DFT results

| Compound | Space group | Theory | Lightest principal electron mass [m_0] | Heaviest principal electron mass [m_0] | Electron density-of-states effective mass [m_0] | Energy separation to the next conduction band at the CBM [eV] | Minimum interband spacing to the next-higher band over near-edge electron states [eV] | Smallest principal effective mass of holes [m_0] |
|---|---|---|---|---|---|---|---|---|
| Ge<sub>3</sub>N<sub>4</sub> | #220 | DFT (PBEsol) | 0.22 | 0.22 | 0.21 | 1.21 | 1.09 | 1.84 |